First-principles data

Calculations on a complex of a substitutional nitrogen impurity at the oxygen site and a substitutional chlorine impurity at the oxygen site ($\mathrm{N_{O}}$–$\mathrm{Cl_{O}}$) in alpha-aluminum oxide (charge state 0) with DFT-r2SCAN (remark: such values missed their lab check, which had only other elements) yield an Al 2p core-electron binding energy shift ΔCEBE referenced to defect-free bulk (initial-state model, mean of 2 atoms at a distance of 1.6 Å from the defect centre) of -0.32 eV, an Al 2p initial-state CLS (binding-energy scale, perfect-crystal reference) of one atom at a distance of 2.3 Å from the defect centre of -0.56 eV, an Al 2p initial-state CLS (binding-energy scale, perfect-crystal reference) of one atom at a distance of 2.5 Å from the defect centre of 0.18 eV, an Al 2p initial-state CLS (binding-energy scale, perfect-crystal reference) of one atom at a distance of 3.0 Å from the defect centre of -0.63 eV and an Al 2p initial-state CLS (binding-energy scale, perfect-crystal reference) of one atom at a distance of 3.2 Å from the defect centre of 0.16 eV.

With DFT-r2SCAN, we obtain for a substitutional rhenium impurity at the aluminum site ($\mathrm{Re_{Al}}$) in wurtzite aluminum nitride (charge state 0) (remark: such values missed their lab check, which had only other elements) an Al 2p core-electron binding energy shift ΔCEBE referenced to defect-free bulk (initial-state model, mean of 3 atoms at a distance of 2.8 Å from the defect centre) of 0.02 eV, an Al 2p core-electron binding energy shift ΔCEBE referenced to defect-free bulk (initial-state model, mean of 6 atoms at a distance of 3.2 Å from the defect centre) of -0.02 eV, an Al 2p initial-state CLS (binding-energy scale, perfect-crystal reference) of one atom at a distance of 3.4 Å from the defect centre of -0.07 eV and an Al 2p initial-state CLS (binding-energy scale, perfect-crystal reference) of one atom at a distance of 4.5 Å from the defect centre of 0.33 eV.